crystal; system; theory; remark; result
α-cristobalite SiO2 (101) with silanol number αOH = 4.9 nm⁻² (single silanols); "C atom (in C16H41N4Nb; bonded to N and 3 C) of reacted Nb(NtBu)(NEt2)3 (turned into C16H41N4Nb (with H2 from the slab, on O)), 0.61 nm⁻² coverage"; r²SCAN ΔSCF on r²SCAN+rVV10 geometries; "not checked against measurements; other products may be lower"; "core-level C 1s binding-energy shift (relative to C bonded to N and 3 C in gaseous Nb(NtBu)(NEt2)3) 0.78 eV; initial-state part of the C 1s shift (relative to C bonded to N and 3 C in gaseous Nb(NtBu)(NEt2)3) 1.31 eV; final-state (screening) part of the C 1s shift (relative to C bonded to N and 3 C in gaseous Nb(NtBu)(NEt2)3) -0.53 eV"
the reaction Al(iPr-amd)(CH3)2* → Al(CH3)2* + iPr-amd* on Al-terminated θ-CuAl2(001); iPr-amd: N,N'-diisopropylacetamidinate; harmonic transition-state theory on RPBE//rev-vdW-DF2; -; "log10 of the site-normalized backward rate constant in s⁻¹ at unit coverages, 300 °C 4.0; log10 of the reactive uptake coefficient per gas-surface collision at T = 300 °C -20.7"
an extra Al atom in amorphous SnO2; Fermi level at mid-gap; HSE06 on r²SCAN geometries; "not checked against measurements; a learned potential made the glass"; lowest-energy charge state 3 e
reaction Si2* → 2 Si* on Al-terminated γ-TiAl(110); -; RPBE//rev-vdW-DF2; the saddle has no imaginary mode on a rigid slab; activation energy (Ea) relative to the adsorbed reactant state 0.51 eV
Ir grown on Ir(111) by thermal ALD from consecutive (EtCp)Ir(CO)2, O3 and H2 pulses; doses: 10 Pa for 2 s then 100 Pa for 10 s then 100 Pa for 10 s, with 5 s purges; a mean-field microkinetic model on r²SCAN+rVV10//rev-vdW-DF2 (worse than guessing on published processes); "this model missed its lab check; the precursor already loosens a ligand as it lands; the model has no sink for the precursor's carbon, so any that stays limits growth; self-limited growth"; net Ir deposition per ALD cycle at 300 °C 2.0 atoms/nm²
Σ73 (981)[-111] symmetric tilt grain boundary in fcc Cu; -; r2SCAN meta-GGA; "a lower structure may exist; may depend on the cell's size"; radius of the largest interstitial hole, to the nearest nucleus 1.93 Å
aqueous Si-O scission with F⁻ as the etching species (Si(OSiH3)2(OCH3)-OSiH3 cluster for SiO2); associative pathway, 3 additional explicit waters, etchant concentration 1 mol/L; LC-ωPBE-D3(BJ)/SMD//B3LYP-D4; this method missed its lab check; "Gibbs free energy of the reactant complex relative to the separated reactants at 25 °C 42.7 kJ/mol; Gibbs free energy of the intermediate (adduct) relative to the separated reactants at 25 °C 32.4 kJ/mol; Gibbs free energy of TS2 (Si–O bond cleavage) relative to the separated reactants at 25 °C 91.6 kJ/mol; product-complex free energy at 25 °C, referenced to the free reactants 37.1 kJ/mol"
gas-phase negative ion formation via e⁻ + SiCl3(NH2) → SiCl2(NH2) + Cl⁻; -; r²SCAN-D4//ωB97X-D3(BJ); not checked against measurements; thermodynamic threshold energy at 0 K 1.04 eV